Simulation summary

AlN [P63mc], ordered alloy with C on 1 of 8 Al sites, wurtzite structure, neutral Al7CN8 cell of symmetry Cm, in tension along [0001], other stresses relaxed by DFT (r2SCAN) (remark: the cell distorts with no load, and only one orientation of that was followed) => true tensile stress at 12.8% strain 32.8 GPa, true tensile stress at 13.1% strain 32.7 GPa, true tensile stress at 13.4% strain 32.3 GPa, true tensile stress at 13.8% strain 31.1 GPa
GaSb (gallium(III) antimonide) [F-43m], uniaxial deformation normal to the (110) planes, Poisson effect suppressed by DFT (PBEsol) => true tensile stress at 18% strain 9.93 GPa, true tensile stress at 21% strain 10.4 GPa, true tensile stress at 24% strain 10.7 GPa, true tensile stress at 27% strain 10.8 GPa, true tensile stress at 30% strain 10.6 GPa, true tensile stress at 33% strain 10.2 GPa
MgAl2O4 (magnesium aluminum oxide) [Fd-3m], spinel, [100] tension, all other stress components relaxed by DFT (r2SCAN) (remark: past the first instability in r2SCAN) => true tensile stress at 17.5% strain 25.1 GPa, true tensile stress at 20% strain 25.9 GPa, true tensile stress at 22.5% strain 26.1 GPa, true tensile stress at 25% strain 25.8 GPa, true tensile stress at 27.5% strain 25.1 GPa
ZnO (zinc(II) oxide) [P63mc], B4 structure, tensile axis ∥ [10-11], uniaxial stress state by DFT (PBEsol) => true tensile stress at 15% strain 18.2 GPa, true tensile stress at 17.5% strain 20.7 GPa, true tensile stress at 19.3% strain 21.7 GPa, true tensile stress at 20% strain 21.5 GPa